Calculated properties

[r²SCAN+rVV10] 1T-PtS2 monolayer, free-standing, with adjacent upper-face and lower-face S vacancies at minimum separation and one Y atom (remark: this method missed its lab check; the empty opening is metastable; a lower state that displaces an atom of the sheet isn't counted): binding strength at the deepest site, measured from the isolated atom (positive if bound) = 7.52 eV, lowest-energy-site energy with respect to bulk yttrium = -3.19 eV, most favorable site energy, adatom on the perfect sheet as reference = -2.69 eV
[HSE06+rVV10 on r²SCAN+rVV10 geometries] single In atom on suspended pristine graphene, 6% biaxial tension applied (remark: the same calculation in r2SCAN+rVV10 missed its lab check): binding strength at the deepest site, measured from the isolated atom (positive if bound) = 1.46 eV, transition-state energy relative to the isolated atom, for passage through the sheet = 7.52 eV